With HSE12, we obtain for the (010) surface of Ag2CuZn3 (Cmmm) (12.6 Å film) (remark: doubtful: it includes the strain energy of another functional's geometry) a surface energy σ of 1.09 J m-2.
With SG4, we obtain for Y substituting for Ba in BaTiO3 (Amm2) (1 in 8) a substitution energy of -0.27 eV.